ClLaO3Se (space group P21/m) by HSE06 hybrid DFT => avg. NN distance at the Cl site (2 neighbors) 2.859 Å
Cs2K3NaH4Cl2 (space group C2) by r2SCAN meta-GGA => avg. NN distance at the Cl site (2 neighbors) 3.016 Å
AgAu2TeSe3Cl (space group Cm) by r2SCAN meta-GGA => avg. NN distance at the Cl site (2 neighbors) 2.641 Å
CdClSb (space group P21/m) by rVV10 => avg. NN distance at the Cl site (2 neighbors) 2.689 Å